Simulation summary

SiO<sub>2</sub> (amorphous, dried, strained and exposed Si, free OH: 1.4/nm²), surface Si atom (bonded to 4 O, and to O of the adsorbate; 1.5 Å below the adsorbate-free surface's top heavy atom) beside intact adsorbed CF3COOH, coverage 0.69 per nm²; r2SCAN ΔSCF on r2SCAN+rVV10 geometries (remark: its lab check passed, but had no case like this; one small patch, and a learned potential made the glass; the surface is metastable, as it has a lower form; at best metastable, as a reacted form is lower); Si 2p3/2 binding energy (referenced to the vacuum level of the adsorbate-free surface, calibrated to one measured line) 109.49 eV; Si 2p3/2 chemical shift referenced to the substrate's own Si 2p3/2 line 0.68 eV; ΔBE_initial(Si 2p3/2) vs. substrate peak 0.87 eV; Si 2p3/2 XPS shift due to final-state effects, measured from the substrate's own peak -0.19 eV
bare NiSi(010), in the setting Pnma, whose b is the shortest axis, surface Si atom (bonded to H, 4 Ni and Si; 0.1 Å above the adsorbate-free surface's top heavy atom) beside reacted HF (split into F (on Si) and H (on Si)), coverage 0.89 per nm²; RPBE ΔSCF on r2SCAN+rVV10 geometries (remark: its lab check passed, but had no case like this; the thin slab distorts; the surface is metastable, as it has a lower form; other products may be lower); Si 2p3/2 core-electron binding energy (CEBE) from E<sub>F</sub> on a scale anchored to one measured line 99.20 eV; Si 2p3/2 chemical shift referenced to the substrate's own Si 2p3/2 line -0.48 eV
Si(111), with one H on each top Si atom, Si atom (in C3H9Si; bonded to 3 C, and to Si of the surface) of the adsorbed product of the step Si-H* + SiMe3(NMe2) → Si-SiMe3* + HNMe2, coverage 0.87 per nm²; PBEsol ΔSCF on r2SCAN+rVV10 geometries (remark: its lab check passed, but had no case like this; the product may have lower forms); Si 2p3/2 binding energy (referenced to the vacuum level of the adsorbate-free surface, calibrated to one measured line) 104.60 eV; Si 2p3/2 chemical shift referenced to the substrate's own Si 2p3/2 line 0.47 eV
bare β-Si<sub>3</sub>N<sub>4</sub> (0001) surface, surface Si atom (bonded to 3 N, and to Br of the adsorbate; 0.2 Å below the adsorbate-free surface's top heavy atom) beside reacted HBr (split into Br (on Si) and H (on N)), coverage 0.67 per nm²; PBEsol ΔSCF on r2SCAN+rVV10 geometries (remark: its lab check passed, but had no case like this; the surface is metastable, as it has a lower form; other products may be lower); Si 2p3/2 binding energy (referenced to the vacuum level of the adsorbate-free surface, calibrated to one measured line) 107.48 eV; Si 2p3/2 chemical shift referenced to the substrate's own Si 2p3/2 line 0.75 eV